First-principles data

With r²SCAN+D3(BJ), we obtain for GaSe₃ [Cmcm, orthorhombic] a density of 5.527 g/cm3, an average nearest-neighbor distance of 2.635 Å, a unit-cell edge length a of 3.699 Å, a b of 27.02 Å, a unit-cell edge length c of 3.687 Å and a ⟨d_NN⟩ (Ga site, 9-fold coordination) of 3.022 Å.
Calculations on Rh₄NiFe₅ [P3m1, trigonal] with DFT-HSE06 yield a calculated E_gap of 0.0 eV.